{"formula": "Ta2GeSi3", "sg": "#38", "xc": "PET-MAD-S 1.6 (machine-learned potential)", "remark": "without LO-TO splitting", "ω_max(Γ) [cm-1]": 304}
{"formula": "Zr6PtZn", "sg": "#200", "xc": "GGA-PBEsol", "volume per atom [Å³ per atom]": 20}
{"formula": "YHBrI", "sg": "#186", "case": "ε_[0001] = -2%, uniaxial", "xc": "HSE06+D3", "calculated Eg [eV]": 4.1}
{"formula": "MgPb2SnSe3S", "sg": "#6", "xc": "SCAN", "remark": "doubtful: the gap is so narrow that the bands may be crossed or inverted", "calculated Eg [eV]": 0.1}
{"formula": "Sr2IrRuFe2Sn4", "sg": "C222", "xc": "PBEsol+DMFT", "maximum long-time d-shell magnetic moment in the paramagnetic phase [μ_B]": 1.828, "max. d-shell μ_inst [μ_B]": 2.327, "quasiparticle mass enhancement factor m*/mb": 3.299}
{"formula": "Al2AsSb", "sg": "P-4m2", "case": "-1.2% biaxial strain in the (001) plane", "xc": "r²SCANh", "volume per atom [Å³ per atom]": 26}
{"formula": "α-quartz silicon(IV) oxide", "xc": "SCAN+rVV10", "energy per atom referenced to the C2221 structure [meV per atom]": -18.41}
{"formula": "SrCo2In2", "sg": "#139", "case": "lattice fixed to that of SrIr2In2", "xc": "HSE06", "net magnetic moment μ [μB per atom]": 0.7}
{"formula": "TiTaMoAl", "sg": "#35", "xc": "TPSS", "electronic DOS in a window of about ±0.4 eV centered on the Fermi energy [states/eV per atom]": 0.566}
{"formula": "Heusler YPd2Sn", "case": "under an applied pressure of 7.5 GPa", "xc": "HSE06", "electronic DOS in a window of about ±0.2 eV centered on the Fermi energy [states/eV per atom]": 0.394, "average Fermi velocity [10⁵ m/s]": 6.282}
{"formula": "Ag2Hg2Sc2TeS5", "sg": "#1", "xc": "PET-OMAD-S (machine-learned potential)", "bulk modulus [GPa]": 55}
{"formula": "Y2ZnAl", "sg": "#123", "xc": "PET-OMAD-S (machine-learned potential)", "bulk modulus [GPa]": 60}
{"formula": "Mo4N3", "sg": "#65", "xc": "GGA-PBEsol", "remark": "without LO-TO splitting", "ω_max(Γ) [cm-1]": 657}
{"formula": "AgSn2", "sg": "#166", "xc": "WC", "electronic DOS in a window of about ±0.2 eV centered on the Fermi energy [states/eV per atom]": 0.528}
{"formula": "PoGa2Se4", "sg": "#87", "xc": "r²SCAN", "lowest optical phonon frequency at Γ (imaginary shown as negative) [cm-1]": 78.43, "direction-averaged optical dielectric constant": 8.165, "polarization-averaged long-wavelength refractive index": 2.857, "double refraction (ne − no)": -0.399}
{"formula": "TiNiIrSn", "sg": "#119", "case": "lattice fixed to that of TiIrRhSn", "xc": "r²SCAN+rVV10", "largest local spin magnetic moment μ_spin [μ_B]": 0.608}